First-principles data

According to r²SCAN, charge-compensated Y/Gd co-doped polar orthorhombic Hf0.5Zr0.5O2 (Pca2_1) with Y on 3.12% and Gd on 3.12% of cation sites and vacancies on 1.56% of O sites (stress-free, one quasi-random Hf15Zr15YGdO63 cell, uniform polarization reversal with the polar and spacer layers swapping roles) (remark: the same calculation in r2SCAN+rVV10 missed its lab check; real films switch at far lower fields) has an Ec,int from the path's maximum slope, forward direction of 10.7 MV/cm and an intrinsic coercive field from the maximum slope of the switching path, backward of 8.3 MV/cm.
According to PBEsol on r²SCAN+rVV10 geometries, (Zn, H) co-doped anatase TiO2 (1 Zn_Ti + 2 H_i in 8 f.u.) (lowest arrangement found, stress-free, space group P1, the ideal anatase cell's axes a ≤ b) (remark: not checked against measurements) has a mean Born dynamical charge of titanium in the a direction of 6.34 e, a mean Born charge of titanium in the b direction of 6.35 e, a mean cc component of the Born effective charge tensor of Ti of 5.14 e, a mean Born dynamical charge of zinc in the a direction of 2.47 e, a mean Born charge of zinc in the b direction of 2.49 e and a mean cc component of the Born effective charge tensor of Zn of 2.87 e.